When Bi3Se2S2 (space group C2/m, No. 12) is calculated with r²SCAN+rVV10, the plasma energy is 3.04 eV, the √⟨v_F²⟩ is 5.22 ×10⁵ m/s, the product of resistivity and mean free path is 30.6 ×10⁻¹⁶ Ω m², the lowest Drude plasma frequency is 1.47 eV, the max. plasma freq. is 4.46 eV and the resistivity scaling figure of merit ρλ for the best axis is 15.9 ×10⁻¹⁶ Ω m². When Ba2IrPt3Ge4 (space group P-4m2, No. 115) is calculated with r2SCAN, the plasma energy is 3.75 eV, the √⟨v_F²⟩ is 4.86 ×10⁵ m/s, the product of resistivity and mean free path is 18.0 ×10⁻¹⁶ Ω m², the lowest Drude plasma frequency is 1.55 eV, the max. plasma freq. is 4.46 eV and the resistivity scaling figure of merit ρλ for the best axis is 12.8 ×10⁻¹⁶ Ω m². We ran r²SCAN+U on Rb3Pu2Br8 (space group C2/m, No. 12) and found that its plasma energy is 0.26 eV, its √⟨v_F²⟩ is 0.33 ×10⁵ m/s, its product of resistivity and mean free path is 331 ×10⁻¹⁶ Ω m², its lowest Drude plasma frequency is 0.02 eV, its max. plasma freq. is 0.45 eV and its resistivity scaling figure of merit ρλ for the best axis is 118 ×10⁻¹⁶ Ω m². When HfNb3S6 (space group P6_322, No. 182) is calculated with r2SCAN, the plasma energy is 1.03 eV, the √⟨v_F²⟩ is 1.52 ×10⁵ m/s, the product of resistivity and mean free path is 79.9 ×10⁻¹⁶ Ω m², the lowest Drude plasma frequency is 0.85 eV, the max. plasma freq. is 1.32 eV and the resistivity scaling figure of merit ρλ for the best axis is 56.6 ×10⁻¹⁶ Ω m². When TiHg (space group P4/mmm) is calculated with r2SCAN, the plasma energy is 4.39 eV, the √⟨v_F²⟩ is 4.54 ×10⁵ m/s, the product of resistivity and mean free path is 12.4 ×10⁻¹⁶ Ω m², the lowest Drude plasma frequency is 3.50 eV, the max. plasma freq. is 4.77 eV and the resistivity scaling figure of merit ρλ for the best axis is 10.8 ×10⁻¹⁶ Ω m². When Y4AgInO (space group Cmcm, No. 63) is calculated with r2SCAN, the plasma energy is 1.00 eV, the √⟨v_F²⟩ is 2.40 ×10⁵ m/s, the product of resistivity and mean free path is 133 ×10⁻¹⁶ Ω m², the lowest Drude plasma frequency is 0.92 eV, the max. plasma freq. is 1.13 eV and the resistivity scaling figure of merit ρλ for the best axis is 102 ×10⁻¹⁶ Ω m². We ran r2SCAN on Sr2Pd6InSb (space group C2/m, No. 12) and found that its plasma energy is 2.96 eV, its √⟨v_F²⟩ is 3.98 ×10⁵ m/s, its product of resistivity and mean free path is 24.5 ×10⁻¹⁶ Ω m², its lowest Drude plasma frequency is 2.54 eV, its max. plasma freq. is 3.17 eV and its resistivity scaling figure of merit ρλ for the best axis is 22.0 ×10⁻¹⁶ Ω m². When Sr3PtGe3 (space group C2/m, No. 12) is calculated with r2SCAN, the plasma energy is 2.86 eV, the √⟨v_F²⟩ is 4.87 ×10⁵ m/s, the product of resistivity and mean free path is 31.7 ×10⁻¹⁶ Ω m², the lowest Drude plasma frequency is 1.63 eV, the max. plasma freq. is 3.75 eV and the resistivity scaling figure of merit ρλ for the best axis is 19.0 ×10⁻¹⁶ Ω m².